First-principles data

According to r2SCAN+rVV10, the etch step (*Si)GeHF2 + HCl(g) → *SiH + GeHClF2(g) (HCl breaking the last Ge-Si back bond) on (111)-oriented silicon in which every top surface atom carries one H atom (1.15 nm² cell) (remark: its k-points omit Γ, so the gap may be too wide) has a position of the slab's lowest empty electronic level after the step and loss of any gaseous product (vacuum level set to zero) of -3.62 eV. At the HSE06-D3(BJ)//r2SCAN+rVV10 level, the etch step (*O)3SiF + H2O(g) + H2O(g) → (*O)2SiF(OH) + *OH + H2O(g) (H2O breaking the Si-O back bond, with a second H2O as the proton's relay) on α-cristobalite SiO2(101) surface with 4.9 single silanols/nm² (1.63 nm² cell) shows a position of the slab's lowest empty electronic level after the step and loss of any gaseous product (vacuum level set to zero) of -1.36 eV.